gaseous ZnEt2(NHMe2)⁺, doublet, cation of: (dimethylamine)diethylzinc by ωB97X-D3(BJ) → zero-point energy EZP 6.104 eV
an isolated pair of neutral Co and Te atoms, lowest electronic state found, head-on collision, by centre-of-mass energy by scalar-relativistic ωB97M-V (remark: not checked against measurements) → minimum interatomic separation R_min in a collision at 1000 eV 0.622 Å, minimum interatomic separation R_min in a collision at 3000 eV 0.4479 Å
β-Si3N4 (P63/m), C on Si's site, neutral by HSE06 hybrid DFT (remark: its small supercell probably lowers the symmetry) → C–N interatomic distance (2 closest N neighbours) 1.53 Å, stretching force constant between carbon and each of its 2 nearest nitrogen atoms 5.0 eV/Å², C–N distance (3rd to 4th nearest N atoms) 1.53 Å, radial force constant per pair for the 3rd to 4th shortest C–N distances 4.2 eV/Å²
diffusion of the Sc vacancy along the coincidence interface of Al3Sc(111) with Ti-terminated TiN(111), matched at 1:4 surface cells, rotated by 0°, TiN strained by -3.4% and -3.4% by r2SCAN meta-GGA (remark: this method missed its lab check; an idealized interface) → energy of the defect at the boundary minus that of the same defect in bulk Al3Sc 0.11 eV